| Formula | Theory | Reactant Si-C distance to the leaving group [Å] | sum of Wiberg-Mayer bond orders to the leaving ligand | Relaxed force constant of the dissociating bond [N/m] | sum of Bader atomic charges over the leaving ligand in the reactant [e] | ΔE_elec for dissociation into unrelaxed fragments [kJ/mol] |
|---|---|---|---|---|---|---|
| gas-phase reaction SiEt(NMe2)3 → Si(NMe2)3 + Et | PBE0-D3(BJ) | 1.876 | 0.82 | 277 | -0.71 | 411 |
| gas-phase reaction Si(nBu)Cl3 → SiCl3 + nBu | PBE0-D3(BJ) | 1.846 | 0.86 | 302 | -0.62 | 412 |
| gas-phase reaction SiH3(iPr) → SiH3 + iPr | PBE0-D3(BJ) | 1.883 | 0.91 | 271 | -0.67 | 375 |
| gas-phase reaction SiMe3(OiPr) → SiMe2(OiPr) + Me | PBE0-D3(BJ) | 1.871 | 0.85 | 284 | -0.72 | 427 |
| the gas-phase reaction SiEt3 → SiEt2 + Et | PBE0-D3(BJ) | 1.890 | 0.91 | 258 | -0.68 | 324 |